Computed values

We ran HSE06@PBE on a sheet of GaSbSe2Te (+4.5% biaxial strain in its plane) and found that its computed smallest direct gap is 1.012 eV.